Sc<sub>2</sub>Se<sub>2</sub>Te (Immm) / TASK / harmonic mean of the directional hole effective masses: 0.283 m_0
Li<sub>2</sub>TlAsI<sub>6</sub> (R-3), uniaxial strain ε = +2% along [0001] / r²SCAN+SOC / strain energy per atom: 0.571 meV atom⁻¹ / stress along the uniaxial loading direction (positive for tension): 0.242 GPa
ZrGe<sub>2</sub>O<sub>6</sub> (P-31m), under +4.5% shear between [11-20] and [0001] / rigid-ion Morse (force field) / strain energy per atom: 11.88 meV atom⁻¹ / shearing stress (τ): 8.160 GPa
Ti<sub>2</sub>ZnN (P6<sub>3</sub>/mmc) / HSE06 / minimum optical phonon frequency ω<sub>min</sub> at the Γ point (imaginary modes negative): 86.44 cm-1
PbTe2 (Pa-3) / PBEsol / minimum optical phonon frequency ω<sub>min</sub> at the Γ point (imaginary modes negative): 10.25 cm-1
Zn<sub>2</sub>In<sub>3</sub>AlO<sub>8</sub> (R-3m) / PBEsol / calculated bandgap energy: 1.65 eV
Sn<sub>3</sub>GeSi<sub>6</sub> (R3m), under +3.38% shear between [0001] and [11-20] / GFN1-xTB (tight binding) / strain energy per atom: 2.105 meV atom⁻¹ / shearing stress (τ): 0.804 GPa
Hf3TiSn2 (Fmm2), on the lattice of Hf3TiGe2 / rev-vdW-DF2 (remark: doubtful) / average DOS within approximately ±0.2 eV of the Fermi level: 0.313 states/eV per atom